Simulation summary

CeFeAu6 (Fm-3m) / DFT-PBE / E_f -0.05 eV per atom
Y2Pt2In (P4/mbm) / DFT-PBE / E_f -1.08 eV per atom
Ba2YGaTe5 (P-1) / DFT (r2SCAN) / E_f -1.55 eV per atom
In3S4 (Fd-3m), spin-unpolarized / DFT (r2SCAN) / E_f -0.68 eV per atom
BaCu2Sb2 (P4/nmm) / DFT (r2SCAN) / E_f -0.55 eV per atom
Zn3(SO4)2(TeO3) (P1) / DFT (r2SCAN) / E_f -1.45 eV per atom
CsRbPa2S6 (P4/mmm) / r2SCAN+rVV10 / E_f -1.82 eV per atom
Cu2MnO4 (Pmmn) / DFT (r2SCAN) / E_f -1.23 eV per atom
CsTl4Br5 (P4/m) / DFT-PBE / E_f -1.02 eV per atom
Y2CuO4 (I4/mmm) / DFT (r2SCAN) / E_f -2.95 eV per atom
K2SrBr4 (I-42d) / HSEsol / E_f -2.07 eV per atom
Cs3Ru4P5 (C2/m) / DFT (r2SCAN) / E_f -0.68 eV per atom
TiZnSb (P4/nmm) / DFT-PBE / E_f -0.16 eV per atom
Zr2SnS6 (P-31m) / r2SCAN+rVV10 / E_f -1.31 eV per atom
KInTe (P63/mmc) / DFT (r2SCAN) / E_f -0.65 eV per atom
Eu2BeZnSi2 (P-6m2) / DFT (r2SCAN) / E_f -0.50 eV per atom
SiH3Cl (Cmc21) / r2SCAN+D4 / E_f -0.38 eV per atom
Mg3ZrTaN5 (Cm) / DFT (r2SCAN) / E_f -1.43 eV per atom
La2GaAlO6 (C2/m) / DFT (r2SCAN) / E_f -3.29 eV per atom
Ra2ScNbO6 (Fm-3m) / DFT (r2SCAN) / E_f -3.33 eV per atom
LiFeF4 (P2/c) / r2SCAN+U / E_f -2.79 eV per atom
FeRh3N (P4/mmm) / DFT-PBE / E_f 0.20 eV per atom
SrMn(AsO4)2 (P-3) / r2SCAN+U / E_f -1.93 eV per atom
Tl3Ti2F11 (I4/mmm) / DFT (r2SCAN) / E_f -3.09 eV per atom